At the PBEsol level, MgZn₂Se₃ in Immm shows a ΔHf of -0.7 eV/atom.
At the PET-OMAD-S (machine-learned potential) level, Ge₁₁Si in Cm shows a volume per atom of 23 Å³/atom.